Simulation summary

clean W(110), reaction MoF6 → MoF5* + F* at a full inhibitor layer of ethanol (bound by EtOH → C2H5O* + ½ H2; 6.7 per nm²), less one molecule per cell,, 1.48 nm² cell
functional: optB88-vdW//r2SCAN+rVV10
remark: not checked against measurements; from a constrained structure, not a true saddle; the inhibitors move aside, over an unknown barrier; the reference layer relaxed to a lower form; the top may be a constrained point on the way into the layer
transition-state level, with the zero of energy at the separated reactants: -0.70 eV
ΔETS = ETS(with inhibitor) − ETS(without inhibitor), best site on each surface: 2.00 eV

amorphous SiO2 surface bearing 4.1 OH groups per nm², reaction O-[C3H9Si]* + Ru(acac)3 → O-Ru(acac)2* + [C3H9Si]acac (Ru(acac)3 = tris(acetylacetonato)ruthenium) at a full inhibitor layer of (dimethylamino)trimethylsilane (bound by SiMe3(NMe2) + H* → SiC3H9* + C2H7N; 2.8 per nm²), less one molecule per cell,, 1.45 nm² cell, gas at 10 Pa
functional: transition-state theory on HSE06-D3(BJ)//r2SCAN+rVV10
remark: not checked against measurements; a higher saddle may lie on the way; crowded by its periodic images; one patch of a glass that a learned potential made; the slab has a lower form; with estimated vibrations
log10(r_net / s⁻¹) per site at 150 °C, competing reactions neglected: -37.6
log10(r_net / s⁻¹) per site at 250 °C, competing reactions neglected: -31.3
log10(r_net / s⁻¹) per site at 350 °C, competing reactions neglected: -27.0